a single gold atom on the (110) face of niobium was studied in PBEsol (remark: the same calculation in r2SCAN+rVV10 missed its lab check on metal adatoms), where its adsorption energy from the free atom (negative if bound) equals -4.323 eV.